Task: estimate the PET-MAD-S 1.6 (machine-learned potential) result for Ga2N (R-3m, rhombohedral).
Answer: volume 12.8 Å³/atom

Q: What does PET-OMat-S+D3(BJ) (machine-learned potential) give for GeH3Cl (Cmc21, orthorhombic) (under 1.5 GPa)?
A: The volume is 13.9 Å³/atom.

Task: estimate the DFT-LDA result for Ca4NPTe (Cmcm, orthorhombic).
Answer: volume 23.0 Å³/atom

Q: What does r2SCAN+rVV10 give for Sn3Se2Te (C2/c)?
A: The volume is 28.5 Å³/atom.